According to DFT-r2SCAN, CoPt4Cu2 (Cmmm) has a net magnetization of 0.40 Bohr magnetons per atom.
At the DFT-r2SCAN level, Ti4Rh7Si6 (Im-3m) shows an imaginary part of the interband dielectric function at 3 eV of 18 and an imaginary part of the interband dielectric function at 5 eV of 9.5.
According to r2SCAN+rVV10, C19H14F3OP (P-1) has a C 2p orbital occupancy per atom of 2.9, an occupied C 2p band center relative to the valence band maximum of -3.95 eV, a H 1s orbital occupancy per atom of 0.7, an occupied H 1s band center relative to the valence band maximum of -4.94 eV, a P 3p orbital occupancy per atom of 1.9 and an occupied P 3p band center relative to the valence band maximum of -4.67 eV.
According to DFT-r2SCAN, F6KP (R-3) has a closest P–F contact distance of 1.62 angstrom and a closest K–F contact distance of 2.85 angstrom.